crystal	symmetry	case	functional	remark	result
the gas-phase reaction ScCl3 → ScCl2 + Cl	-	-	a collision-limit estimate on r2SCAN-D4//PBE0-D3(BJ) with Lindemann falloff	not checked against measurements	log₁₀ kub (s⁻¹), upper bound at T = 300 °C and p(N2) = 100 Pa -31.6
La4Rh3	I-43d, No. 220	geometry optimized at the r²SCAN level	LAK + Boltzmann transport with a constant mean free path	the same calculation in r2SCAN missed its lab check	nH(295 K) from the magnitude of the mean Hall coefficient 3.41 ×10²² cm⁻³; Hall mobility per nanometre of carrier mean free path (T = 295 K) 0.691 cm²/(V s)
amorphous silicon nitride with 20 at.% incorporated H (SiN:H, simulated as Si44N62H26)	-	reaction Si-H + NH3 → Si-NH2 + H2 of one molecule with one Si-H bond, mean from a sample of 3 typical bonds	r2SCAN on r2SCAN+rVV10 geometries	the same calculation in r2SCAN+rVV10 missed its lab check on reaction energies; the glass is a bond-switching model; at some sites it includes a lasting rearrangement of the glass	ΔE_rxn (vs. free molecule + empty glass, by-product removed to the gas phase, negative = favourable) -0.25 eV
process e⁻ + SiO(OH) → SiO⁻ + OH (DEA, gas phase)	-	-	CCSD(T)//ωB97X-D3(BJ)	not checked against measurements	thermochemical reaction threshold ΔE(0 K) 2.47 eV
surface reaction SiF3CH3* → SiF2CH3* + F* on the Si-terminated MnP-type RhSi(011) surface (axes b < a < c)	-	-	rev-vdW-DF2	this method missed its lab check	activation energy from the adsorbed reactant 0.76 eV; apparent activation energy relative to the gas-phase reactant 0.43 eV
a-Al2O3 on a-In3GaZn2O8	-	O atom (bonded to 1 H at 1.01 Å, 1 Zn at 2.02 Å and 2 In at 2.12 to 2.41 Å; bonded to the added H; 6.6 Å into the amorphous In3GaZn2O8 from the interface) at Sn on In's site with added H (charge +2; 7.1 Å into the amorphous In3GaZn2O8 from the interface) in a stack	PBEsol ΔSCF on HSE06 geometries	atoms' shifts narrowly missed their lab check; one small model of the interface	EB(O 1s, with defect) − EB(O 1s, same atom without defect) 2.11 eV; initial-state component of the O 1s CLS vs. the same atom in the defect-free cell 1.57 eV; contribution of final-state screening to the oxygen 1s XPS shift compared with the same atom without the defect 0.54 eV
sapphire (aluminum(III) oxide)	-	ruthenium at the aluminum position (Ru_Al), M_tot = 2 μ_B at q = +1, M_tot = 1 μ_B at q = 0	HISS	from an extrapolated curve; such barriers missed their lab check, and real ones can be far lower	classical barrier to hole trapping by the defect in charge state 0, from configuration-coordinate curves 1.03 eV
gaseous Ru(OH)2⁺	-	quartet, cation of: dihydroxoruthenium	ωB97X-D3(BJ)	a ground state's spin is unsure	q_Hirshfeld(Ru) 0.99 e; partial charge per OH ligand by Hirshfeld partitioning 0.00 e; Hirshfeld atomic spin population of ruthenium 2.52; integrated spin density per hydroxyl ligand (Hirshfeld partitioning) 0.24
single W atom adsorbed on Ru(10-10)	-	-	PBEsol	the same calculation in r2SCAN+rVV10 missed its lab check on metal adatoms	Eb of the adatom relative to the free atom (negative = bound) -7.900 eV
MoSi2-type Ti2Zn	I4/mmm	-	PBEsol + Boltzmann transport with electron-phonon scattering	the same calculation in r2SCAN missed its lab check on Hall coefficients for a constant mean free path	low-field Hall coefficient R0 for H ∥ a at T = 295 K -1.27 ×10⁻¹⁰ m³/C; low-field ordinary RH (295 K, H ∥ c) -0.529 ×10⁻¹⁰ m³/C; orientationally averaged weak-field ordinary Hall coefficient at 295 K -1.02 ×10⁻¹⁰ m³/C; phonon-limited Hall mobility at 295 K from direction-averaged transport coefficients 2.1 cm²/(V s)
a-In-Zn-O (cation ratio In:Zn = 1:3)	-	Zn atom (bonded to 5 O at 1.97 to 2.29 Å), quenched, defect-free, sample ID 2	LAK on r2SCAN geometries	such values missed their lab check; a learned potential made the glass; the sign means little, as η is near 1	C_Q(⁶⁷Zn) 29.3 MHz
the gas-phase dissociative electron attachment e⁻ + Mo(cod)(CO) → Mo(CO)⁻ + cod	-	cod: 1,5-cyclooctadiene	B2GP-PLYP-D3(BJ)//ωB97X-D3(BJ)	not checked against measurements; a ground state's spin is unsure	thermochemical reaction threshold ΔE(0 K) 2.62 eV
amorphous SiO2 with 4.1×10¹⁴ OH/cm²	-	reaction O-H* + Ru(EtCp)2 → O-Ru(EtCp)* + EtCpH (Ru(EtCp)2 = bis(ethylcyclopentadienyl)ruthenium) at a full inhibitor layer of butyl(dimethylamino)dimethylsilane (bound by SiMe2(nBu)(NMe2) + H* → SiC6H15* + C2H7N; 2.1 per nm²), simulation cell cross-section 1.45 nm²	ωB97M-V//r2SCAN+rVV10	not checked against measurements; one patch of a glass that a learned potential made; the slab has a lower form	reaction energy from the separated reactants to the adsorbed products 1.44 eV
SF6 adsorbed on W(110)-(2×1)-O with 0.5 ML O in threefold hollows	-	molecular adsorption, coverage 0.88 nm⁻²	rev-vdW-DF2	not checked against measurements; at best metastable, as a reacted form is lower in r2SCAN+rVV10	Ead (negative values indicate attraction to the surface) -0.22 eV
self-trapped holes (a peroxide at charge +2) in amorphous In-Ga-Zn oxide (In:Ga:Zn = 2:1:1)	-	charge +2, as a peroxide ion, with O bonded to Ga at 1.98 Å, In at 2.23 Å, and O bonded to Zn at 2.10 Å, In at 2.14 Å	r2SCAN	a learned potential made the glass	O–O bond length 1.479 angstrom; harmonic frequency of the defect's highest localized mode with the host clamped 874 cm⁻¹; mean Bader charge on those oxygen atoms -0.70 e
Ni(C2H5)Cl adsorbed on Ni(111)	-	-	rev-vdW-DF2	-	d(Ni–Cl) in the adsorbate 2.18 angstrom
gaseous MoCp(OMe)2⁺	-	singlet, cation of: (cyclopentadienyl)dimethoxomolybdenum	PBE0-D3(BJ)//ωB97X-D3(BJ)	-	ΔE_elec(triplet − singlet) 0.15 eV
wurtzite GaN with Be on 8.33% of the cation sites and Sn on 8.33% of the cation sites	-	stress-free, one quasi-random Ga40Be4Sn4N48 cell	HSE06	not checked against measurements	a-axis lattice constant 3.184 angstrom; unit-cell dimension along the c axis 5.168 angstrom
Al2O3 layer on the (0001) surface of Al0.25Ga0.75N	-	Al atom (bonded to 5 O at 1.81 to 1.97 Å; 2.1 Å from the defect's centre; 1.8 Å into the amorphous Al2O3 from the interface at the Ga face (0001) of Al0.25Ga0.75N) at an O vacancy (charge 0; 0.8 Å into the amorphous Al2O3 from the interface at the Ga face (0001) of Al0.25Ga0.75N) in a stack	HSE06	one small model of the interface; the glass has partly ordered	IAO partial charge on Al in the ground state 1.26 e
magnesium monoxide	Fm-3m, No. 225	carbon at the magnesium position (C_Mg), charge state +2, off-center C, free-carrier scattering neglected, defect concentration 1×10²⁰ cm⁻³	HSE06 (partly with r2SCAN force constants) + T-matrix and Boltzmann transport	the same calculation in r2SCAN missed its lab check on dopants that give free carriers	κL (300 K, defect mass perturbation only) 52.6 W/(m·K)
gallium monoarsenide	F-43m, No. 216	S_As at the (110) APB, translated along the interface relative to the ideal geometry, total charge +1	PBEsol on rescaled r2SCAN geometries (VASP)	not checked against measurements; the reference site may not be converged	segregation energy at the site closest to the fault plane (negative = bound) 0.414 eV; segregation energy at the lowest-energy site near the fault (negative = bound) -0.075 eV
Cu2O(100) with 5.6 bridging OH per nm² (a model of copper's native oxide)	-	reaction [C2H3O2]* + Ru(tmm)(CO)3 → [C2H3O2]Ru(tmm)(CO)2* + CO (Ru(tmm)(CO)3 = tricarbonyl(trimethylenemethane)ruthenium) at a full inhibitor layer of acetic acid (bound by AcOH + OH* → C2H3O2* + H2O; 5.6 per nm²), 1.43 nm² cell, gas at 10 Pa	transition-state theory on rev-vdW-DF2//r2SCAN+rVV10	not checked against measurements; an unconfirmed saddle; the separated products may be too high; with estimated vibrations	log₁₀ of the net reaction rate per surface site (s⁻¹) at 150 °C, side reactions ignored -20.8; log₁₀ of the net reaction rate per surface site (s⁻¹) at 250 °C, side reactions ignored -17.1; log₁₀ of the net reaction rate per surface site (s⁻¹) at 350 °C, side reactions ignored -14.5
amorphous InGaZnO_x (In/Ga/Zn molar ratio 1/4/1)	-	Ga atom (neighbours O at 1.84, 1.90, 1.94, 1.96 and 2.03 Å; nearest metal Ga at 2.92 Å; 2.51 Å from the defect) at interstitial H (charge +1; as a hydroxyl; nearest metals Ga at 2.5 Å, Ga at 2.5 Å, Ga at 2.7 Å, Ga at 2.7 Å and Ga at 2.8 Å)	r2SCAN	such values missed their lab check; a learned potential made the glass	⁷¹Ga C_Q 16.4 MHz; quadrupole asymmetry parameter η 0.09
In-substituted GaN in the layered hexagonal phase, kept flat, with In at 33.3% cation-site occupancy	-	in-plane lattice fixed to that of wurtzite (0001) at +2% biaxial strain, one Ga32In16N48 special quasirandom structure	LDA	not checked against measurements	a-axis lattice constant 3.333 angstrom; unit-cell dimension along the c axis 5.003 angstrom
monoclinic Hf0.5Zr0.5O2 of space group P21/c doped with Nb at a 12.5% cation-site fraction and N at a 6.25% anion-site fraction	-	fully relaxed Hf14Zr14Nb4O60N4 supercell, one special quasi-random structure	r2SCAN+rVV10	not checked against measurements	smallest of the three pseudocubic lattice parameters 5.094 angstrom; intermediate pseudocubic lattice constant 5.181 angstrom; largest pseudocubic lattice parameter 5.279 angstrom
reaction SiBr* → Br* + Si* on Si/Ti-terminated C54-TiSi2(131) (axes a < b < c)	-	-	rev-vdW-DF2	this method missed its lab check	activation energy from the adsorbed reactant 0.14 eV
F-terminated Si(100)-(2×1), one F per dimer atom	-	etch step F(g) → F (on the site's own Ge), with the surface's Si-Si and Ge-F parted (the first reaction of F• near the Ge-Si back bond of (*Si)GeF3; once the site has reacted with 2 F2; Ge in place of the reacting Si atom), 1.18 nm^2 surface supercell	HSE06-D3(BJ)//r2SCAN+rVV10 with a ωB97M-V cluster correction	not checked against measurements	energy change from the separated reactants to the product -3.45 eV
clean Cu(111) surface	-	reaction HfCl4 → HfCl3* + Cl* at a full inhibitor layer of acetylacetone (enol) (bound by Hacac → C5H7O2* + ½ H2; 2.7 per nm²), less one molecule per cell,, 1.48 nm² periodic slab, gas held at 10 Pa	transition-state theory on optB88-vdW//r2SCAN+rVV10	not checked against measurements; its electronic state is in doubt; with estimated vibrations	Arrhenius activation energy of the surface reaction starting from the adsorbed state at 250 °C 1.05 eV; log10 of the first-order rate constant for reaction of the adsorbed species, in s⁻¹, at 250 °C 3.0; log10(r_fwd / s⁻¹) per site at 250 °C, reverse reaction neglected 3.0
loss of one H atom from adsorbed HCOOH to the Rh(111) surface, leaving HCOO* and H*, at a carbon precoverage of 4.0 atoms per nm²	-	cell cross-section 1.01 nm^2	rev-vdW-DF2	-	O-H bond length in the transition state (breaking bond) 1.47 angstrom; abs(ν_imag) at the TS, rigid slab 693 cm⁻¹; net adsorbate charge at the transition state from Bader analysis -0.32 e; ΔE_ZPE‡ for the forward reaction -0.20 eV
vanadium(III) nitride	P-6m2, No. 187	interstitial cobalt (Co_i) diffusion	PBEsol on r2SCAN geometries	not checked against measurements	Em (3D) 2.70 eV; highest saddle-point energy along the Co diffusion path relative to bulk Co 9.91 eV
Si-N hydrolysis step in acidic wet etching of SiCN (modeled by the Si(NH2)3-N(CH3)SiH3 cluster) with aqueous H3O⁺	-	associative pathway, 3 additional explicit waters, etchant concentration 1 mol/L	ωB97M-V/SMD//B3LYP-D4	this method missed its lab check	electronic energy of the sixth intermediate relative to the separated reactants (adduct) -167.5 kJ/mol; electronic energy of the seventh transition state relative to the separated reactants (Si-N breaks) -149.9 kJ/mol; electronic energy of the post-reactive complex measured from the reactants at infinite separation -230.8 kJ/mol
hydrogenated amorphous carbon (a-C:H, 36 at.% H, C96H54 cell)	-	one CO2 molecule, diffusion bottleneck in a single cell, its center 1.74 Å from the closest atom of the guest-free glass, closest contact d(C–H) = 1.78 Å	transition-state theory on r2SCAN+rVV10	not checked against measurements; the glass is a bond-switching model; may hold only below about 10^4 Pa; for the intact gas, which may also react with the glass; uncertain by an order of magnitude or more; a real film may be far more permeable	log10 P at 25 °C for that cell (dilute-gas permeability P in mol/(m·s·Pa)) -52.9